HSE06 predicts that CsRb2Au3As2 (R-3m, No. 166) has a K_0 of 19 GPa.
PBEsol+DMFT predicts that neutral Va_Cr (site 2 of 2) in Cr4AuGaC2 (P-6m2, No. 187) (supercell size: 32 atoms) has a maximum long-time d-shell magnetic moment in the paramagnetic phase of 0.658 μB and a maximum short-time (τ = 0) d-shell moment of 2.089 μB.
vdW-DF predicts that H substituting for O (site 2 of 5) in Lu2SiO5 (P21/c) (1 in 20) (remark: doubtful: it includes the strain energy of another functional's geometry) has a substitution energy of 6.6 eV.
TASK predicts that As_S (site 2 of 4) in ordered In0.375Ga0.625Se0.5S0.5 (P1, No. 1) (1 of 8 replaced) (remark: doubtful: the moment doesn't fit the electron count, so bands are partly filled on this k-mesh) has a net spin magnetisation per cell of 0.775 μB and a largest single-site spin moment (m_max) of 0.107 μB.
r2SCAN+SOC gives the (100) surface of HfPtPdCu (I-4m2) (7.9 Å film) a work function Φ of 4.5 eV.
PBEsol+SOC gives Co_Zn in ilmenite-type zinc metastannate (with 25% cobalt) a net spin magnetisation per cell of 3.011 μB, a largest single-site spin moment (m_max) of 2.583 μB and a max. abs. orbital moment on a single atom of 0.159 μB.
HLE17 predicts that Ta4InC3 (P63/mmc, No. 194) has an electronic DOS in a window of about ±0.4 eV centered on the Fermi energy of 0.298 states/eV per atom.
PBEsol predicts that the (001) facet of Ta4In (I4/m, No. 87) (t_film = 3.5 Å) has a specific surface energy of 2.3 J/m2.